Calculated properties

Calculations on an O atom (bonded to 1 Ga and 2 Zn; 3.42 Å from the defect) at interstitial H (charge +1; as a hydroxyl; nearest metals Zn at 2.3 Å, Ga at 2.4 Å, In at 2.5 Å, In at 2.8 Å and Zn at 3.0 Å) in amorphous InGaZnO4 (cooled at 3 K/ps) with LAK on r²SCAN geometries (remark: such values missed their lab check; a learned potential made the glass; includes a lasting rearrangement of the glass) yield a ¹⁷O QCC (C_Q) of 3.10 MHz.
Calculations on Sn on B's site in zinc-blende BP (F-43m) (charge +1, no free-carrier scattering, 1e20 defects/cm³) with HSE06 (partly with r²SCAN force constants) + T-matrix and Boltzmann transport (remark: the same calculation in r2SCAN missed its lab check on dopants that give free carriers; from a small supercell, whose images affect the defect strongly) yield a κ_lat at 300 K with the defects modeled as pure mass disorder of 149 W m⁻¹ K⁻¹ and a κ_lat at 300 K with the defect modeled as a pure force-constant perturbation of 295 W m⁻¹ K⁻¹.
With optB88-vdW//rev-vdW-DF2, we obtain for SiHCl3 adsorbed on Mo/Si-terminated tetragonal MoSi2(110) (remark: the same calculation in rev-vdW-DF2 missed its lab check on binding energies) a ΔG_ads (harmonic approximation, 200 °C, 10 Pa) of -0.54 eV, a ΔG_ads (harmonic approximation, 300 °C, 10 Pa) of -0.29 eV and a ΔG_ads (harmonic approximation, 400 °C, 10 Pa) of -0.04 eV.
With PBEsol, we obtain for cubic W (Im-3m, No. 229) (in tension along [210], other stresses relaxed) (remark: not checked against measurements) an engineering strain corresponding to the ideal tensile strength of 12.5 %.
Calculations on the reaction MoO2Cl2 → MoO2Cl* + Cl* at a full inhibitor layer of N,N-dimethylaniline (bound by PhNMe2 → C8H10N* + ½ H2; 2.0 per nm²) on clean Mo(110) surface (1.54 nm² cell, gas at 10 Pa) with transition-state theory on optB88-vdW//r²SCAN+rVV10 (remark: not checked against measurements; a higher saddle may lie on the way; from a constrained structure, not a true saddle; with estimated vibrations) yield a log10 of the first-order rate constant for reaction of the adsorbed species, in s⁻¹, at 400 °C of 4.2.
With r²SCAN+rVV10, we obtain for B_i in rhombohedral Sb2Te3 a net atomic charge of B from Bader analysis, defect charge state +3 of 0.05 e, a net atomic charge of B from Bader analysis, defect charge state +1 of -0.10 e and a net atomic charge of B from Bader analysis, defect charge state -1 of -0.48 e.
Calculations on S substituting for one Co atom at a depth of 3.8 Å in Si-terminated CoSi2(111) with rev-vdW-DF2 (remark: this method missed its lab check on pure metals; the thin clean slab is slightly more stable with its upper planes slid) yield a S-for-Co replacement energy (reservoirs: gaseous H2S minus H2, ferromagnetic bulk Co) of 1.86 eV.
With r²SCAN+rVV10, we obtain for HfO2:Be (Pca2₁, 3.12% cation-site substitution, 1.56% of O sites vacant for charge balance) (stress-free, one quasi-random Hf31BeO63 cell, uniform polarization reversal with oxygen crossing the cation planes, through Pbcm) an average anion displacement relative to the cations of 0.724 Å and an anion effective charge Z_eff averaged over its displacement of -2.04 e.
Calculations on MoO2Cl2 adsorbed on a full inhibitor layer of butanethiol (bound by BuSH → C4H9S* + ½ H2; 5.7 per nm²) on bare Ru(0001) (1.57 nm² cell, gas at 10 Pa) with transition-state theory on rev-vdW-DF2//r²SCAN+rVV10 (remark: not checked against measurements; it binds more strongly between the inhibitors; rates may be too high at low temperature; with estimated vibrations) yield a log10(θ) at adsorption-desorption equilibrium for the intact molecule, 400 °C, reactions ignored of -9.1.
With a collision-limit estimate on r²SCAN-D4//PBE0-D3(BJ), we obtain for the gas-phase reaction P(iPr)3 → P(iPr)2 + iPr (remark: not checked against measurements) an upper-bound log10 k(p→∞) at 200 °C, with k in s⁻¹ of -5.6, an upper-bound log10 k(p→∞) at 300 °C, with k in s⁻¹ of -1.1 and an upper-bound log10 k(p→∞) at 400 °C, with k in s⁻¹ of 2.1.
Calculations on the reaction [C2H5O]* + Hf(NMe2)4 → NMe2* + [C2H5O]Hf(NMe2)3 (Hf(NMe2)4 = tetrakis(dimethylamido)hafnium) at a full inhibitor layer of ethanol (bound by EtOH → C2H5O* + ½ H2; 5.4 per nm²), less one molecule per cell, on clean Co(0001) surface (1.47 nm² cell, gas at 10 Pa) with transition-state theory on optB88-vdW//r²SCAN+rVV10 (remark: not checked against measurements; an unconfirmed saddle; the reference layer relaxed to a lower form; with estimated vibrations) yield a log10 of the first-order rate constant for reaction of the adsorbed species, in s⁻¹, at 250 °C of -6.3.
With HSE06, we obtain for orthorhombic SnPtSr (Pnma, No. 62) (r2SCAN structure, axes b < a < c) a G/A (ballistic) across (111) of 0.328 ×10¹⁵ S/m².
With optB88-vdW//rev-vdW-DF2, we obtain for RhCl(PF3) adsorbed on Rh(111) precovered with 6.0 N per nm² (1.01 nm² cell) (remark: the same calculation in rev-vdW-DF2 missed its lab check on clean surfaces; the layer has a lower arrangement that the search missed) a ΔE_form, energy zero set by solid Rh and HCl, HF, PH3 and H2 gases of -3.11 eV and a ΔΔE_ads vs. clean surface (positive = weaker binding) of 0.32 eV.
Calculations on an ordered monolayer of the phosphonic acid C8H19O3P (R-PO(OH)2 → RPO3* + H2, R = octyl) on bare Cu(100) surface (3.94 molecules per nm², 1 per cell) with BEEF-vdW on rev-vdW-DF2 geometries (remark: not checked against measurements) yield a per-molecule reaction energy ΔEr (from the uncoated surface and gaseous reactant, ΔEr < 0 favorable) of -1.39 eV and a work function of the surface without the monolayer of 4.73 eV.
With r²SCAN, we obtain for an In atom (neighbours O at 2.06, 2.10, 2.13 and 2.17 Å; H at 1.85 Å; nearest metal Ga at 3.10 Å; 1.85 Å from the defect) at an O vacancy holding one H (charge +1; as H on metal; the missing O was bonded to 2 In and 1 Zn; nearest metals In at 1.9 Å, In at 2.2 Å, Zn at 3.0 Å, Ga at 3.2 Å and In at 3.7 Å) in amorphous oxide with a metal composition of In:Ga:Zn = 3:1:1 (remark: such values missed their lab check, which had only other elements; a learned potential made the glass; includes a lasting rearrangement of the glass) a C_Q(¹¹⁵In) of 131 MHz and an EFG asymmetry parameter η of 0.82.
Calculations on a single Nb-for-Si substitution 0.6 Å under the mixed Co–Si termination of CoSi(100) with RPBE on rescaled rev-vdW-DF2 geometries (remark: the same calculation in rev-vdW-DF2 missed its lab check on pure metals; the clean slab may be magnetic) yield an E_sub (Nb replacing Si, solid Nb and Si as references) of 0.85 eV.
With HSE06, we obtain for H_i in quartz-type GeO2 (charge 0, spin 1/2, about C1 symmetry, nucleus: O with 2 Ge at 1.73 to 1.79 Å, 1.79 Å from the atom with the most spin) (remark: this charge is never the stable one) a ¹⁷O principal hyperfine coupling constant (smallest in magnitude) of -114 MHz, a ¹⁷O principal hyperfine coupling constant (middle by magnitude) of -115 MHz, an oxygen-17 hyperfine interaction tensor eigenvalue farthest from zero of -135 MHz and a core correction A1c to the ¹⁷O Fermi-contact hyperfine coupling of 2.55 MHz.
With ωB97X-D3(BJ), we obtain for the formation of B(CH2)(CH3)2 and H2 from B(CH3)3 and a free H atom via gas-phase abstraction an entropy of activation at 298 K with respect to the free reactants (doublet channel, 1 bar standard state) of -84.6 J/(mol K) and a ΔZPE‡ (doublet, relative to separated reactants) of -5.0 kJ mol⁻¹.
Calculations on the band of the antisymmetric Ru-C stretch of CH bonded to two C and Ru (mixed with the skeletal bend at CH bonded to two C and Ru; one mode per cell) at the reacting site after the step Si-H* + RuCp2 → Si-Ru(C5H5)* + CpH on Si(100)-(2×1)-H phase with all dimers doubly occupied as H–Si–Si–H (1.2 nm² cell) with PBEsol (remark: not checked against measurements; the product may have lower forms; rough, from few k-points) yield an IR intensity per cell summed over both in-plane directions of 4.6 km/mol.
Calculations on the reaction NH2* → NH2(g) (desorption of a radical) at a surface C atom on otherwise H-covered 4H-SiC(000-1) (a neighbouring C bears H, 0.98 nm² cell) with rev-vdW-DF2//r²SCAN+rVV10 (remark: not checked against measurements) yield a desorption energy, ΔE_des of 3.59 eV.
With LDA, we obtain for Ce:ZrO2 in the monoclinic P21/c structure at 6.25% cation substitution, the dopants filling consecutive adjacent cation planes normal to the polar phase's c axis (stress-free, Zr30Ce2O64 cell) (remark: not checked against measurements) a total energy relative to the ferroelectric orthorhombic phase (Pca21) of -23.4 meV per formula unit.
Calculations on the reaction CH2NH2* → CH2* + NH2* on Si-terminated IrSi(011) (axes b < a < c) with r²SCAN+rVV10//rev-vdW-DF2 (remark: the same calculation in rev-vdW-DF2 missed its lab check) yield an activation barrier relative to the adsorbed reactant of 0.76 eV.
Calculations on gaseous TiCl3(NHMe) (name: trichloro(methylamido)titanium) with r²SCAN-D4//ωB97X-D3(BJ) (remark: not checked against measurements; the ion is at best metastable) yield an adiabatic IP of 8.94 eV.
With transition-state theory on ωB97M-V//r²SCAN+rVV10, we obtain for the reaction O-H* + Ru(C6H6)(chd) → O-Ru(C6H6)(chd·H)* (Ru(C6H6)(chd) = (benzene)(1,3-cyclohexadiene)ruthenium) at a full inhibitor layer of (dimethylamino)trimethylsilane (bound by SiMe3(NMe2) + H* → SiC3H9* + C2H7N; 2.8 per nm²) on a-SiO2 with an OH site density of 4.1 sites/nm² (1.45 nm² cell, gas at 10 Pa) (remark: not checked against measurements; a spectator ligand has slipped on or left its metal; one patch of a glass that a learned potential made; the product can fall back, so it assumes a further step that takes 1 s; the slab has a lower form; with estimated vibrations) a log10(r_net / s⁻¹) per site at 150 °C, competing reactions neglected of -41.8, a log10(r_net / s⁻¹) per site at 250 °C, competing reactions neglected of -36.8 and a log10(r_net / s⁻¹) per site at 350 °C, competing reactions neglected of -33.3.
Calculations on supported Mo_3 cluster on bare β-phase Si3N4(0001) (unreacted with the surface) with PBEsol (remark: the same calculation in r2SCAN+rVV10 missed its lab check; the surface is metastable, as it has a lower form) yield an energy of the heaped or upright form less the flat-lying form of 0.38 eV.
Calculations on the reaction Si-CH3 + CH3OH → Si-OCH3 + CH4 of one molecule with one Si-CH3 bond in hydrogenated amorphous silicon carbonitride (SiCN:H) with 39% H (modelled as Si36N22C28H54) (at one 1.87 Å bond picked as typical, with the attacked Si bonded to 1 N and 3 C, and the leaving C to 3 H and 1 Si at angles of 111°, 111° and 112° to the bond, before the molecule comes) with r²SCAN+rVV10 (remark: the glass is a bond-switching model) yield a Bader charge on the attacked Si atom of 2.88 e and a Bader effective charge of the departing C atom of -0.70 e.
With HSE06 ΔSCF on r²SCAN+rVV10 geometries, we obtain for a surface Hf atom (bonded to 6 O; 1.4 Å below the surface's top heavy atom; one of 9 alike) of bare monoclinic HfO2(-111) (remark: its lab check passed, but had no case like this; less sure for a transition metal in a compound) a Hf 4f7/2 binding energy shift relative to the substrate peak of 0.12 eV.
With ωB97M-V//ωB97X-D3(BJ), we obtain for I⁻ production by DEA to gas-phase SiHBrI2 with SiHBrI as the neutral fragment (remark: not checked against measurements) a thermochemical reaction threshold ΔE(0 K) of 0.06 eV.
With r²SCAN, we obtain for an In atom (bonded to 5 O at 2.04 to 2.35 Å) in amorphous-phase In2O3 (defect-free, quenched sample 1) (remark: such values missed their lab check, which had only other elements; a learned potential made the glass) a C_Q(¹¹⁵In) of 308 MHz and an EFG asymmetry parameter η of 0.70.
With r²SCAN+rVV10//rev-vdW-DF2, we obtain for the reaction Ta((CH3)3CNH)(NH3)* → Ta((CH3)3CNH2)(NH2)* on N-terminated ε-TaN(10-11) (remark: this method puts whole depositions too far uphill) an energy change of the surface reaction, each species adsorbed on its own of -0.05 eV.
Calculations on an O atom (bonded to 1 Ga and 3 Zn; 2.94 Å from the defect) at interstitial H (charge -1; as H on metal; nearest metals Zn at 1.5 Å, Zn at 1.9 Å, Zn at 2.3 Å, In at 2.7 Å and Zn at 3.3 Å) in amorphous oxide with a metal composition of In:Ga:Zn = 2:1:2 with r²SCAN (remark: not checked against measurements; a learned potential made the glass; usually not the lowest form at this charge; includes a lasting rearrangement of the glass; without the cell's charged background, about 0.2 eV higher per unit of positive charge; with the core hole its sign may differ) yield an initial-state O 1s core-level binding energy shift relative to the O average in the defect-free film of 0.27 eV and an O 1s binding energy shift in the initial-state approximation, relative to the same atom without the defect of 0.07 eV.
With r²SCAN on r²SCAN+rVV10 geometries, we obtain for a Sn atom (bonded to 4 Cl, and to O of the surface) of intact adsorbed SnCl4 on Al2O3 (amorphous, 7.2 surface OH per nm²) (coverage 0.90 per nm²) (remark: one small patch, and a learned potential made the glass; the surface is metastable, as it has a lower form) an initial-state Bader charge of Sn (no core hole) of 2.20 e, a final-state partial charge on Sn from Bader analysis, including the charge of the core hole of 2.36 e and a number of electrons gained by the adsorbate on core-hole formation from Bader analysis, which overestimates the charge transfer of 0.25.